Crystal	Space group	Method	Result
Pb3Gd5	P63/mcm	r²SCAN	magnetisation 1.81 T; spin polarisation at Fermi level 80 %
YCe2Na3S6	C2/m	r²SCAN	magnetisation 0.080 T
ZrFeNi4	F-43m	r²SCAN	magnetisation 0.65 T; spin polarisation at Fermi level -32 %
TaEuK5P4	Cc	r²SCAN+rVV10	magnetisation 0.25 T